Calculated properties

crystal & symmetry & system & method & remark & result \\
\hline
triclinic Ba$_4$Sr$_4$Ca$_5$ & P$\bar{1}$ & neutral strontium-on-calcium antisite (Sr$_{Ca}$) (next to 4 Ba and 8 Ca), 26-site supercell & optPBE-vdW & - & density of states within about 0.4 eV of the Fermi level 1.600 states/eV per atom \\
Ta3MoAs4P4 & Cm & neutral As vacancy (site 2 of 4), 36-atom cell & HSEsol & - & density of states within about 0.4 eV of the Fermi level 0.142 states/eV per atom \\
hexagonal TaNb$_2$AlB$_8$ & P6/mmm & sulfur-on-boron substitution (S$_{B}$) (site 2 of 2), 1/32 substitution & vdW-DF-cx & - & density of states within about 0.4 eV of the Fermi level 0.291 states/eV per atom \\
Ru3PtAl4 & R-3m & neutral Ru-on-Al antisite (8-fold site), 32-atom cell & LAK & - & density of states within about 0.4 eV of the Fermi level 0.416 states/eV per atom \\
orthorhombic Y$_5$InAl$_2$ & Fmmm & neutral yttrium monovacancy (V$_{Y}$) (9-fold site), 32-site supercell & DFT (r2SCAN) & - & density of states within about 0.4 eV of the Fermi level 0.882 states/eV per atom \\
tetragonal Pd$_7$SnP$_2$Te$_2$ & I4/mmm & - & mBEEF & - & density of states within about 0.4 eV of the Fermi level 0.373 states/eV per atom \\
tetragonal Zr$_2$TiGe$_2$ & P4/mbm & neutral titanium monovacancy (V$_{Ti}$), 30-site supercell & rev-vdW-DF2 & - & density of states within about 0.4 eV of the Fermi level 0.786 states/eV per atom \\
rhombohedral TiPd$_4$Al$_3$ & R$\bar{3}$m & tin-on-aluminum substitution (Sn$_{Al}$) (site 1 of 2), 1/12 substitution & mBEEF & - & density of states within about 0.4 eV of the Fermi level 0.471 states/eV per atom \\
Cr3Si-type Nb$_3$Pt & - & tungsten-on-platinum substitution (W$_{Pt}$), 1/8 substitution & rev-vdW-DF2 & - & density of states within about 0.4 eV of the Fermi level 0.996 states/eV per atom \\
Sr2CoO2Cl2 & I4/mmm & Fe substituting for Co, 1 in 5 & DFT (PBEsol) & - & density of states within about 0.4 eV of the Fermi level 0.417 states/eV per atom; spin polarisation near the Fermi level -80.51 %; net spin moment of the cell 13.16 μB; largest spin moment on one atom 3.124 μB \\
MnP-type palladium monosilicide & - & germanium-on-silicon substitution (Ge$_{Si}$), 1/16 substitution & DFT (r2SCAN) & - & density of states within about 0.4 eV of the Fermi level 0.265 states/eV per atom \\
Sc4PAsBi2 & P2/m & neutral Bi-on-As antisite, 32-atom cell & DFT (r2SCAN) & - & density of states within about 0.4 eV of the Fermi level 0.264 states/eV per atom \\
tetragonal CoNi$_4$ & I4/m & - & AM05 & - & density of states within about 0.4 eV of the Fermi level 1.365 states/eV per atom; spin polarisation near the Fermi level -66.71 %; largest spin moment on one atom 1.724 μB \\
CaNi3Al2 & P6/mmm & neutral Al-on-Ni antisite, 36-atom cell & DFT (PBEsol) & - & density of states within about 0.4 eV of the Fermi level 0.483 states/eV per atom \\
HfTaS2Se2 & P3m1 & Cl substituting for S (next to 3 Hf), 1 in 8 & DFT (r2SCAN) & - & density of states within about 0.4 eV of the Fermi level 0.408 states/eV per atom \\
orthorhombic Ba$_2$Au$_4$Ga$_3$Sn & C222 & - & DFT (r2SCAN) & - & density of states within about 0.4 eV of the Fermi level 0.451 states/eV per atom \\
rhombohedral Ca$_2$Pt$_3$Cu & R$\bar{3}$m & neutral copper-on-calcium antisite (Cu$_{Ca}$), 24-site supercell & DFT (PBEsol) & - & density of states within about 0.4 eV of the Fermi level 0.479 states/eV per atom \\
cubic Rb$_2$IrF$_6$ & Fm$\bar{3}$m & - & DFT (PBEsol) & doubtful: the average over energy may be far from the value at the Fermi level itself, and can even change the other way & density of states within about 0.4 eV of the Fermi level 0.557 states/eV per atom; spin polarisation near the Fermi level -65.87 % \\
monoclinic ordered W$_{0.75}$Mo$_{0.25}$ & C2/m & lead-on-molybdenum substitution (Pb$_{Mo}$), 1/8 substitution & r2SCAN+SOC & - & density of states within about 0.4 eV of the Fermi level 0.419 states/eV per atom \\
triclinic ordered NbWS$_{3.5}$Se$_{0.5}$ & P1 & neutral selenium-on-sulfur antisite (Se$_{S}$) (site 5 of 7), 24-site supercell & DFT (LDA) & - & density of states within about 0.4 eV of the Fermi level 0.494 states/eV per atom \\
orthorhombic TiNiSi & Pnma & - & DFT (LDA) & - & density of states within about 0.4 eV of the Fermi level 0.547 states/eV per atom \\
tetragonal TiNi$_2$Si$_3$ & I4/mmm & - & r2SCAN+rVV10 & - & density of states within about 0.4 eV of the Fermi level 0.428 states/eV per atom \\
monoclinic tantalum triselenide & P2$_1$/m & strontium-on-tantalum substitution (Sr$_{Ta}$) (site 1 of 2), 1/12 substitution & rVV10 & - & density of states within about 0.4 eV of the Fermi level 0.220 states/eV per atom \\
MnPd9Au2 & P4/mmm & Ni substituting for Au, 1 in 8 & r2SCAN+rVV10 & - & density of states within about 0.4 eV of the Fermi level 0.900 states/eV per atom; spin polarisation near the Fermi level -18.97 %; net spin moment of the cell 27.13 μB; largest spin moment on one atom 4.264 μB \\